{"compound": "o-hafnium oxide", "space_group": "Pca2_1", "system": "(Va(O)–Si(Hf)) defect complex, charge -1, spin 1/2, on the O site with 3 Hf at a mean 2.10 Å, about C1 symmetry, nucleus: Hf with 6 O at 2.00 to 2.29 Å, 3.28 Å from the atom with the most spin", "method": "DD-PBE0 on HSE06 geometries", "remark": "the electron may be partly the host's own; the isotropic part lacks core polarization", "isotropic ¹⁷⁷Hf hyperfine coupling a [MHz]": 40.2, "axial ¹⁷⁷Hf hyperfine coupling b (A∥ = a + 2b) [MHz]": 3.82}
{"compound": "ordered Hf0.5Zr0.5O2", "space_group": "Pc", "system": "(F(O)–C(O)) defect complex, polar orthorhombic phase, Hf and Zr in alternate (001) planes, charge -2, spin 1/2, on the O site with 1 Hf and 2 Zr at a mean 2.11 Å and the O site with 2 Hf and 2 Zr at a mean 2.19 Å, about C1 symmetry, nucleus: Hf with 7 O at 2.05 to 2.26 Å, 3.23 Å from the atom with the most spin", "method": "DD-PBE0 on HSE06 geometries", "remark": "hardly checked against measurements for such a metal; the isotropic part lacks core polarization", "isotropic ¹⁷⁷Hf hyperfine coupling a [MHz]": -7.85, "axial ¹⁷⁷Hf hyperfine coupling b (A∥ = a + 2b) [MHz]": 2.96}
{"compound": "hafnium silicate (HfSiO4)", "space_group": "I4_1/amd", "system": "(Va(Hf)–Si(Hf)) defect complex, charge 0, spin 1, about C1 symmetry, nucleus: Hf with 8 O at 1.98 to 2.38 Å, 3.98 Å from the atom with the most spin", "method": "r2SCAN on HSE06 geometries", "remark": "the isotropic part lacks core polarization", "isotropic ¹⁷⁷Hf hyperfine coupling a [MHz]": -6.25, "axial ¹⁷⁷Hf hyperfine coupling b (A∥ = a + 2b) [MHz]": -0.26}
{"compound": "A-type lanthanum oxide", "system": "(N(O)–Hf(La)) defect complex, charge +1, spin 1/2, on the O site with 6 La at a mean 2.73 Å, about C1 symmetry, nucleus: Hf with 5 O at 2.04 to 2.19 Å and 1 N at 2.32 Å, part of the defect, 2.32 Å from the atom with the most spin", "method": "HSE06", "remark": "this charge is never the stable one; the isotropic part lacks core polarization", "isotropic ¹⁷⁷Hf hyperfine coupling a [MHz]": -18.2, "axial ¹⁷⁷Hf hyperfine coupling b (A∥ = a + 2b) [MHz]": 0.38}
{"compound": "β-silicon nitride", "space_group": "P6_3/m", "system": "(P(Si)–Hf(Si)) defect complex, charge 0, spin 1/2, about C1 symmetry, nucleus: Hf with 5 N at 1.99 to 2.71 Å, part of the defect and with the most spin", "method": "r2SCAN on HSE06 geometries", "remark": "hardly checked against measurements for such a metal; this charge is never the stable one; the orbital term is left out, and may be large; the isotropic part lacks core polarization", "isotropic ¹⁷⁷Hf hyperfine coupling a [MHz]": 54.9, "axial ¹⁷⁷Hf hyperfine coupling b (A∥ = a + 2b) [MHz]": 14.7}